Calculated properties

magnesium boronitride (space group Cmcm) by r2SCAN meta-GGA -> magnetic moment 0.00 μB/atom